First-principles data

Crystal  System  Method  Remark  Result
diffusion of the Si self-interstitial along the coincidence interface of tetragonal WSi2(110) with Si-terminated 3C-SiC(111)  4:9 coincidence cell, rotation angle 0.2°, SiC strained by -1.7% and -2.5%  r2SCAN meta-GGA  this method missed its lab check; an idealized interface  migration barrier E_m, [-111] direction 1.03 eV; in-plane diffusion barrier ⊥ [-111] 1.03 eV; minimum migration barrier over directions, relative to the bulk value 0.59 eV; migration barrier in the easiest direction minus the bulk's, plus the segregation energy -3.61 eV
substitutional P on Ni sites at the (101) twin boundary of MnP-type NiSi  most stable solute configuration, Γ = 1/1.01 atoms/nm²  r2SCAN meta-GGA  -  nearest Ni neighbour distance from the P solute 2.20 Å; nearest Si neighbour distance from the P solute 2.46 Å; Bader charge on the P solute atom -0.63 e; Voronoi cell volume of the P solute 13.3 Å³
polar orthorhombic Hf0.5Zr0.5O2 (space group 29) with cation-site Y at 6.25% and compensating O vacancies on 1.56% of the O sublattice  (001) film, in-plane biaxial strain -2%, a single quasi-random Hf15Zr15Y2O63 configuration  r²SCAN+rVV10  -  mean Born dynamical charge of Y 4.00 e; mean Born dynamical charge of Hf 5.22 e; mean Born dynamical charge of Zr 5.30 e; mean Born dynamical charge of O -2.63 e
wurtzite Al0.67Sc0.33N with P on 4.17% of the anion sites  stress-free, one quasi-random Al32Sc16P2N46 cell  r²SCAN+rVV10  -  mean in-plane Born effective charge of Al (plane normal to c) 2.66 e; average cc component of the Born effective charge tensor of Al 2.71 e; mean in-plane Born effective charge of Sc (plane normal to c) 3.00 e; average cc component of the Born effective charge tensor of Sc 3.37 e; mean in-plane Born effective charge of N (plane normal to c) -2.81 e; average cc component of the Born effective charge tensor of N -2.93 e
zircon-type HfSiO4  Si(Hf), charge -1, spin 1/2, about C1 symmetry, nucleus: Hf with 8 O at 2.07 to 2.27 Å, 6.85 Å from the atom with the most spin  HSE06 hybrid DFT  -  spin density integrated over the atom's Voronoi cell 0.001 electrons; atomic d spin population ρ_d (PAW sphere) 0.001 electrons
otherwise clean Si(001)-2×1, with its top layer of Ge  reaction SiHCl* → Si* + HCl(g) (elimination from an adsorbed fragment; the group's Cl leaves with one of its own H atoms) bridging the two atoms of one dimer (Ge and Ge), 2.36 nm² cell  HSE06-D3(BJ)//r²SCAN+rVV10  not checked against measurements  reaction energy ΔE_r to the isolated products 2.27 eV; ΔE_rxn (adsorbed products, before desorption) 1.89 eV; energy needed to release the adsorbed product into the gas phase 0.38 eV
reaction Ti(NH3)CpCl2* → Ti(NH2)CpCl2* + H* on N/Ti-terminated TiN(100)  -  r²SCAN+rVV10//rev-vdW-DF2  the same calculation in rev-vdW-DF2 missed its lab check  forward activation barrier from the adsorbed reactant 0.84 eV
zinc-blende-type GaN alloyed with Mg and Nb at cation fractions of 25% and 12.5%, respectively  relaxed lattice parameters and positions (zero stress), one Ga30Mg12Nb6N48 SQS, no configurational averaging  GGA-PBEsol  not checked against measurements  energy difference from the wurtzite phase, E − E_wurtzite 54.0 meV per formula unit
an isolated pair of neutral Fe and Bi atoms  lowest electronic state found, spin-unrestricted  scalar-relativistic r²SCAN  -  expectation value of S² at a separation of 1.4 Å 3.90; expectation value of S² at a separation of 1.5 Å 3.89; expectation value of S² at a separation of 1.6 Å 1.14; expectation value of S² at a separation of 1.8 Å 1.45; expectation value of S² at a separation of 2 Å 8.85; expectation value of S² at a separation of 2.2 Å 8.86
gas-phase electron–RhS2 collision process yielding the RhS⁺ fragment ion, a neutral S atom and 2 free electrons  -  PBE0-D3(BJ)//ωB97X-D3(BJ)  not checked against measurements; a ground state's spin is unsure; a species has a lower, rearranged form  reaction threshold energy from thermochemistry at 0 K 11.47 eV
OH-terminated α-cristobalite SiO2(101) bearing 4.9 single Si–OH groups per square nanometer  Al atom (bonded to C and 2 Cl, and to O of the surface) of intact adsorbed AlMeCl2, at a coverage of 0.61/nm²  HSE06 ΔSCF on r²SCAN+rVV10 geometries  its lab check passed, but had no case like this; its calibration, in a metal, may not carry over  Al 2p3/2 BE (vs. E_vac of the adsorbate-free surface, one-point calibration to experiment) 80.19 eV
the aqueous cleavage of the Ge-Ge bond of GeH(GeH3)(SiH3)-GeH3 (a cluster model of SiGe) by F⁻  3 further explicit waters, etchant at 1 mol/L, direct path with no adduct  B3LYP-D4/C-PCM  this method missed its lab check; ωB97M-V's barriers for Ge and SiGe are far above those from measured etch rates  Gibbs free energy at 25 °C of the upper point relative to the lower point (points taken from the ωB97M-V barrier) 170.5 kJ mol⁻¹